{"formula": "(101) surface of α-cristobalite SiO2 with a single-silanol density of 4.9 nm⁻²", "case": "C atom (in C7H9O2Si; bonded to H and 2 C; one of 5 alike) of the adsorbed product of the step O-SiPh(OMe)2* + H2O → O-SiPh(OH)(OMe)* + MeOH (earlier: SiPh(OMe)3 binds at O-H and loses OMe as MeOH), 0.61 nm⁻² coverage", "xc": "PBEsol ΔSCF on r²SCAN+rVV10 geometries", "remark": "its lab check passed, but had no case like this; the product may have lower forms", "C 1s XPS binding energy referred to the vacuum level of the surface before adsorption and calibrated to a single measured peak [eV]": 290.27}